DFT results

Tb2MgCu6Al9 (P6/mmm)
functional: DFT (r2SCAN)
minimum over directions of the r2SCAN phonon-limited resistivity ρ at 300 K: 9.74 uOhm cm
ρ_max/ρ_min over crystal directions in r2SCAN: 1.86
electrical resistivity due to phonon scattering at 77 K, calculated with Ziman's formula and the r2SCAN functional: 1.98 uOhm cm
temperature coefficient of the phonon-limited resistivity at 300 K in r2SCAN: 0.376 % per K
Drude relaxation time at 300 K (r2SCAN): 21.1 fs
unscreened plasma frequency ωp from the r²SCAN functional: 4.05 eV

Y2Ag7O2Br7Cl2 (I4/mmm), pair: Br Cl
functional: PET-MAD, in a cluster expansion on structures that the potential relaxed and DFT didn't
cluster-expansion ordering energy based on a machine-learned interatomic potential: -2 meV per atom

HgIn2Te4 (P2_12_12_1, orthorhombic)
functional: hybrid DFT (HSE06)
calculated band gap: 1.15 eV
observed: HgIn2Te4 (defect chalcopyrite, I-4): band gap = 0.86 eV (298 K, structure assignment uncertain)

HgTe6 (C2, monoclinic)
functional: strained cells' levels (r2SCAN, without spin-orbit coupling)
electron deformation potential: 1.6 eV

Bi3Li4 (Pmmm, orthorhombic)
functional: vdW-DF3-opt2
formation enthalpy: -0.42 eV per atom

LaSn3 (R-3m, rhombohedral), (10-14) surface plane
functional: DFT-LDA
work function φ: 4.10 eV

Al2O6Te (P4_2/mnm, tetragonal)
functional: r2SCAN, Reuss's bound at 300 K
r2SCAN Reuss-averaged bulk modulus at 300 K: 216.0 GPa

AuRa (Pnma, orthorhombic), (210) surface plane
functional: DFT (r2SCAN)
surface energy: 0.42 J m⁻²